First-principles data

| Formula | Space group | Case | Theory | Result |
|---|---|---|---|---|
| LiAgAl2Sn2Se8 | Imm2 | +1% uniaxial strain along [001] | HSE06 | optical absorption threshold at 10 per micron 2.811 eV; reflectance R at λ = 589 nm 24.18 %; refractive index n (λ = 589 nm) 2.877; extinction coefficient at 589 nm 0.384; refractive index n (λ = 193 nm) 2.274; extinction coefficient at 193 nm 2.390 |
| GaIn$_5$P$_3$Sb$_3$ | Pmm2 | - | HSE06 | optical absorption threshold at 10 per micron 1.987 eV; reflectance R at λ = 589 nm 35.10 %; refractive index n (λ = 589 nm) 3.814; refractive index n (λ = 193 nm) 1.143; extinction coefficient at 193 nm 2.435 |